At the PBEsol on HSE06 geometries level, an O–Hf defect pair (O_{i}–Hf_{Y}) in bixbyite Y2O3 (charge 0, spin 1/2, on the Y site with 6 O at a mean 2.28 Å, about C1 symmetry, nucleus: Y with 6 O at 2.25 to 2.30 Å, 4.15 Å from the atom with the most spin) (remark: this charge is never the stable one) shows an atomic spin population (Voronoi partitioning) of 0.006 electrons.

According to DFT-r2SCAN, SiGe (space group F-43m) doped with 3.7×10²⁰ cm⁻³ O occupying 1.56% of the Si sublattice (ordered alloy host, periodically repeated neutral impurities of 3m point symmetry, r2SCAN lattice of the dopant-free host, spin-orbit coupling not included) (remark: not checked against measurements; another form is close in energy, and other methods may prefer it) has a conduction electron group velocity as a fraction of the undoped band's at the filling level for one electron per dopant atom, corrected for folding by the dopant superlattice of 0.95, a conduction-band spectral weight after unfolding, at the energy one electron per impurity atom would reach of 89 %, an O character of the CB (at EF for 1 e⁻ per dopant) of 0.7 % and a fraction of the conduction band on the replaced host atom prior to doping, at the filling level for one electron per dopant of 0.7 %.

According to HSE06 on r2SCAN geometries, an O atom (bonded to 3 In; 3.69 Å from the defect) at interstitial H (charge -1; as a hydroxyl; nearest metals Zn at 2.6 Å, In at 2.7 Å, Ga at 2.8 Å, In at 2.9 Å and In at 2.9 Å) in amorphous oxide with a metal composition of In:Ga:Zn = 5:1:6 (remark: such values missed their lab check; a learned potential made the glass; it may ionize in a larger cell; metals trap two of the electrons, and in HSE06 such forms are almost never as stable as charge +1) has a nuclear quadrupole coupling constant C_Q of ¹⁷O of 5.34 MHz.

According to ωB97M-V/C-PCM//B3LYP-D4, the aqueous cleavage of the Si-H bond of Si(OH)-H on an edge of a ten-atom cage cut from silicon and capped with H, as on a (100) face (a cluster model of silicon) by OH⁻ with N(CH3)4⁺ (3 further explicit waters, etchant at 1 mol/L, its parts already together, associative path) (remark: this method missed its lab check; the change with temperature is unreliable) has a log10(k_Eyring/s⁻¹) per bond at 80 °C with 1 mol/L pre-associated etchant of 5.4.